Calculated properties

cubic mercury chromium selenide (Fd-3m) / r2SCAN meta-GGA / field gradient Vzz (Hg): 0.00 ×10²¹ V/m² / field gradient Vzz (Cr): -1.20 ×10²¹ V/m² / field gradient's asymmetry (Cr): 0.00 / quadrupole coupling size (Cr): 4.34 MHz / highest NQR line (Cr): 2.17 MHz / field gradient Vzz (Se): 11.1 ×10²¹ V/m²
monoclinic C4H6CuN8 (P2_1/c) / r2SCAN+rVV10 / elastic constant (C44): 7.8 GPa / elastic constant (C55): 8.1 GPa / elastic constant (C66): 2.8 GPa / elastic constant (C15): 1.1 GPa / elastic constant (C25): 1.6 GPa / elastic constant (C35): 1.8 GPa
Sc3TaNb2C6 (C2/m) / r2SCAN meta-GGA / states at the Fermi level: 0.13 per eV per atom
Sr3PtP2 (Pnma) / r2SCAN+rVV10 / hole mass (along b): 0.20 m_e / hole mass (along a): 2.7 m_e / hole mass (along c): 6.6 m_e
monoclinic Sb2SeS2 (C2/m) / r2SCAN+rVV10 / elastic constant (C11): 25.2 GPa / elastic constant (C12): 17.0 GPa / elastic constant (C13): 10.5 GPa / elastic constant (C22): 94.1 GPa / elastic constant (C23): 16.2 GPa / elastic constant (C33): 22.3 GPa
monoclinic Cs2GeB4S9 (C2) / r2SCAN+rVV10 / mean Bader charge (Cs): 0.86 e / mean Bader charge (Ge): 1.41 e / mean Bader charge (B): 1.71 e / mean Bader charge (S): -1.11 e
orthorhombic Hf3TaN2 (Cmcm) / r2SCAN meta-GGA / nearest neighbours (Ta–N): 2.14 Å / nearest neighbours (Hf–N): 2.20 Å
monoclinic Ti2VO5 (C2/c) / r2SCAN+U shifted to the HSE06 gap / refractive index at long wavelengths: 2.88 / electronic permittivity: 8.29 / refractive index at 589 nm: 2.22 / birefringence at long wavelengths: 0.510 / birefringence at 589 nm: 0.707 / onset of direct absorption at 1 per μm: 1.27 eV